Calculated properties

Compound	Symmetry	Case	Method	Remark	Result
trigonal Nb2PtAl3	P3m1, no. 156	-	PBEsol+DMFT	-	largest lasting moment of a d shell in the paramagnet 0.124 μB; largest instantaneous moment of a d shell 1.735 μB; mass enhancement of the quasiparticles 1.084
Zr2TiPt3GeSi2	Imm2	-	PBEsol+DMFT	-	largest lasting moment of a d shell in the paramagnet 0.000 μB; largest instantaneous moment of a d shell 1.560 μB
monoclinic CrAgSe4	P2/m, no. 10	-	PBEsol+DMFT	-	largest lasting moment of a d shell in the paramagnet 3.190 μB; largest instantaneous moment of a d shell 3.421 μB
FePd2Al3	P-3m1	-	PBEsol+DMFT	not the ground state	largest lasting moment of a d shell in the paramagnet 1.246 μB; largest instantaneous moment of a d shell 1.929 μB; mass enhancement of the quasiparticles 3.016
cubic NbIr7	Fm-3m, no. 225	with the lattice vectors of ZrIr7	PBEsol+DMFT	-	largest lasting moment of a d shell in the paramagnet 0.058 μB; largest instantaneous moment of a d shell 1.704 μB; mass enhancement of the quasiparticles 1.011
ε-Ti2N	-	-	PBEsol+DMFT	-	largest lasting moment of a d shell in the paramagnet 0.083 μB; largest instantaneous moment of a d shell 1.562 μB; mass enhancement of the quasiparticles 1.183
β-Nb2N	-	-	PBEsol+DMFT	-	largest lasting moment of a d shell in the paramagnet 0.052 μB; largest instantaneous moment of a d shell 1.676 μB; mass enhancement of the quasiparticles 1.098
cubic LiNbOsSn	F-43m, no. 216	-	PBEsol+DMFT	-	largest lasting moment of a d shell in the paramagnet 0.000 μB; largest instantaneous moment of a d shell 1.695 μB
CrNi4	I4/m	-	PBEsol+DMFT	-	largest lasting moment of a d shell in the paramagnet 0.881 μB; largest instantaneous moment of a d shell 2.310 μB; mass enhancement of the quasiparticles 1.768
orthorhombic CaLaRhPt	Amm2, no. 38	-	PBEsol+DMFT	-	largest lasting moment of a d shell in the paramagnet 0.041 μB; largest instantaneous moment of a d shell 1.109 μB; mass enhancement of the quasiparticles 1.044
rhombohedral NbW2C2	R-3m, no. 166	-	PBEsol+DMFT	-	largest lasting moment of a d shell in the paramagnet 0.082 μB; largest instantaneous moment of a d shell 1.642 μB; mass enhancement of the quasiparticles 1.014
tetragonal Fe5Al4Si	P4/mmm, no. 123	+3% (110) biaxial strain, out-of-plane dimension fixed	PBEsol+DMFT	-	largest lasting moment of a d shell in the paramagnet 0.702 μB; largest instantaneous moment of a d shell 1.774 μB; mass enhancement of the quasiparticles 1.719
tetragonal Co2B	I4/mcm, no. 140	-	PBEsol+DMFT	-	largest lasting moment of a d shell in the paramagnet 0.459 μB; largest instantaneous moment of a d shell 1.493 μB; mass enhancement of the quasiparticles 1.776
rock-salt TiN	Fm-3m	+0.5% biaxial strain in the (001) plane	PBEsol+DMFT	-	largest lasting moment of a d shell in the paramagnet 0.045 μB; largest instantaneous moment of a d shell 1.427 μB; mass enhancement of the quasiparticles 1.191
Ni3SnN	Pm-3m	+3% biaxial strain in the (111) plane, other dimensions held	PBEsol+DMFT	-	largest lasting moment of a d shell in the paramagnet 0.085 μB; largest instantaneous moment of a d shell 1.026 μB; mass enhancement of the quasiparticles 1.371
B2 RhGa	Pm-3m, no. 221	-	PBEsol+DMFT	-	largest lasting moment of a d shell in the paramagnet 0.059 μB; largest instantaneous moment of a d shell 1.171 μB; mass enhancement of the quasiparticles 1.085